hybrid DFT (HSE06) predicts that Cu5Al6 [Immm] has a theoretical energy gap of 0.00 eV.
HSE06+D3 predicts that C8H6ClN [P-1] has a theoretical energy gap of 4.64 eV.
r2SCAN+D3(BJ) gives AuSbS2 [Pnma] a median energy of optical excitations of 3.354 eV.
vdW-DF-C09 gives Zr4WC4 [I4/m] an electronic density of states near the Fermi level (within about 0.2 eV) of 0.407 states/eV per atom.